Computed values

crystal  space group  method  result
CsCeAgS3  #63  r2SCAN+rVV10  electron DOS mass m_de 32 m₀; effective density of states for electrons at T = 300 K 4.6e+21 cm^-3; energy offset of the second conduction band from the first 0.00 eV; hole effective mass m_h* 1.6 m₀; valence-band density-of-states effective mass 2.5 m₀; effective DOS N_v (T = 300 K) 9.8e+19 cm^-3
Lu5In3O  #140  r²SCAN  first-neighbor distance r(Lu–O) 2.19 Å; smallest indium–indium separation d_min 2.97 Å; first-neighbor distance r(Lu–In) 3.06 Å
AlCrGeO6  #102  r2SCAN+U  modulus of rigidity (G) 140 GPa; Young's modulus 352 GPa; Poisson coefficient 0.26; D_calc 4.99 g/cm³; bulk modulus 238 GPa; universal anisotropic index 1.0
RbAl(SO4)2  P-3m1  HSE  theoretical band gap E_g 7.7 eV
Pb2As3O6Br  P21/m  r²SCAN  average volume of lead atoms by Bader partitioning 24.0 Å3; average volume of arsenic atoms by Bader partitioning 18.3 Å3; average volume of oxygen atoms by Bader partitioning 14.6 Å3; average volume of bromine atoms by Bader partitioning 38.2 Å3
KCe2CuS5  #140  r²SCAN  E_g (r2SCAN, no SOC) 0.29 eV
Ag3Ga7  C2/m  r²SCAN  spectral width of the indefinite-permittivity range 0.00 eV; avg. Im ε_inter for λ from 800 to 2500 nm 74
TiMo2Al  #216  r²SCAN  average partial charge on titanium by Bader partitioning 1.20 e; average partial charge on molybdenum by Bader partitioning -0.79 e; average partial charge on aluminum by Bader partitioning 0.38 e
NiPd4AlP  #123  r²SCAN  reflectivity for light of wavelength 450 nm 56 %; reflectivity for light of wavelength 550 nm 63 %; reflectivity for light of wavelength 633 nm 67 %; reflectivity for light of wavelength 650 nm 68 %
Y3Pt2Sn3  #189  r²SCAN  volume 23 Å³/atom
GaHfTa2N2  #194  r²SCAN  4s-projected electron count per Ga site in the occupied bands 1.1; gallium 4s band centre (filled states only, Fermi level at zero) -7.19 eV; 4p-projected electron count per Ga site in the occupied bands 2.2; gallium 4p band centre (filled states only, Fermi level at zero) -3.95 eV; 5d-projected electron count per Hf site in the occupied bands 2.4; hafnium 5d band centre (filled states only, Fermi level at zero) -5.62 eV
MgCdZn2S4  #121  r2SCAN shifted to the HSE06 gap  energy at which direct absorption first reaches 1 per micrometre 3.24 eV; theoretical absorption onset energy minus bandgap 0.03 eV; energy at which direct absorption first reaches 10 per micrometre 4.32 eV; direct contribution to the absorption coefficient at 589 nm 0.00 per μm; limiting efficiency of a 0.5-micrometre-thick solar cell based on the direct absorption spectrum 2.5 %
RhPtSn2  #164  r²SCAN  absorptive part of the interband relative permittivity at 3 eV 9.1; absorptive part of the interband relative permittivity at 5 eV 9.7
BaCuCrSe3  #63  r²SCAN  net magnetic moment μ 0.5 μ_B/atom
ZnInCrS4  #74  r2SCAN + SOC  magneto-crystalline anisotropy energy density K_MCA 0.036 MJ/m³; magneto-crystalline anisotropy energy E_MCA 0.031 meV per magnetic atom
Sr2PtCu3Sn4  #115  r²SCAN  reflectivity for light of wavelength 450 nm 42 %; reflectivity for light of wavelength 550 nm 51 %; reflectivity for light of wavelength 633 nm 64 %; reflectivity for light of wavelength 650 nm 65 %